Within r²SCAN, a sheet of CoTe [P4/nmm] (4 layers) is found to have a density of states within about 0.2 eV of the Fermi level of 0.890 states/eV per atom.
CaScPt2Ga2 [P-3m1] was studied in r²SCAN, where its density of states within about 0.2 eV of the Fermi level equals 0.524 states/eV per atom.